Calculated properties

formula & space group & case & theory & r2SCAN Boltzmann-transport lattice thermal conductivity κ_lat at room temperature, averaged over x, y and z, with the mass of one element artificially changed [W m-1 K-1] & r2SCAN Boltzmann-transport lattice thermal conductivity κ_l along the best-conducting direction at room temperature after mass substitution on one element [W m-1 K-1] & lowest directional κ_L at room temperature (r2SCAN, phonon BTE, mass of one element altered) [W m-1 K-1] & lattice thermal conductivity anisotropy κ_max/κ_min at room temperature with one element's mass changed (BTE, r2SCAN) & r2SCAN BTE isotope-pure κ_ph at room temperature, averaged over directions, with one element assigned a different mass [W m-1 K-1] & mean phonon Γ/ω at room temperature (r2SCAN BTE, atomic mass of one species altered) [%] \\
\hline
HgMg2Te3 & Cc, no. 9 & temperature: 300, grain: 20, mass of: Hg, mass: 112.4 & Boltzmann equation in r²SCAN+rVV10, with Hg's mass set to 112.4 & 1.70 & 1.79 & 1.53 & 1.17 & 1.72 & 2.60 \\
Nb4Ra5O15 & P-3m1, no. 164 & temperature: 300, mass of: Ra, mass: 137.3 & Boltzmann equation in r²SCAN, with Ra's mass set to 137.3 & 1.48 & 1.62 & 1.19 & 1.37 & 1.48 & 6.00 \\
In2PbK2O6 & C2/m, no. 12 & temperature: 300, mass of: K, mass: 137.3 & Boltzmann equation in r²SCAN, with K's mass set to 137.3 & 3.69 & 4.57 & 2.00 & 2.29 & 3.71 & 2.17 \\
AgAlO2 & P63/mmc & temperature: 300, mass of: Ag, mass: 27.0 & Boltzmann equation in r²SCAN, with Ag's mass set to 27 & 50.79 & 52.48 & 47.41 & 1.11 & 51.17 & 0.76 \\